Calculated properties

When a surface Ga atom (bonded to 3 O, and to O of the adsorbate; 2.0 Å below the adsorbate-free surface's top heavy atom) beside reacted MoO2Cl2 (split into ClMoO2 (on Ga and O) and Cl (on Zn)) on pristine am-InGaZnO4 surface (adsorbed at an areal density of 0.86/nm²) is calculated with HSE06 ΔSCF on r²SCAN+rVV10 geometries (remark: its lab check passed, but had no case like this; one small patch, and a learned potential made the glass; other products may be lower), the Ga 2p3/2 core-level shift with respect to the substrate line is 0.65 eV.